Calculated properties

1. hexagonal NbNiP$_{2}$ (space group P6$_{3}$/mmc, hexagonal), substitutional tungsten impurity at the niobium site, substitution level 1/8: hybrid DFT (HSE06) substitution energy 1.1 eV
2. monoclinic NiPt$_{2}$Y$_{3}$ (space group P2$_{1}$/m, monoclinic), substitutional scandium impurity at the yttrium site (next to 1 Ni and 6 Pt), substitution level 1/12: BEEF-vdW (remark: doubtful: it includes the strain energy of another functional's geometry) substitution energy 0.2 eV